DFT results

Sc3VNi12 (P4/mmm) was studied in r2SCAN+SOC, where its magneto-crystalline anisotropy energy density K<sub>MCA</sub> equals 0.031 MJ/m³, its anisotropy energy E<sub>ani</sub> equals 0.0074 meV per magnetic atom and its spin magnetization equals 0.06 T. Y<sub>3</sub>Ir<sub>7</sub>Ga<sub>2</sub> (R-3m) was studied in r2SCAN, where its plasma frequency equals 2.10 eV, its square root of the mean-square Fermi velocity equals 2.29 ×10⁵ m/s, its bulk resistivity × electron mean free path equals 27.7 ×10⁻¹⁶ Ω m², its min. plasma freq. equals 2.04 eV, its maximum plasma frequency equals 2.12 eV and its ρλ along the most favorable axis equals 27.1 ×10⁻¹⁶ Ω m².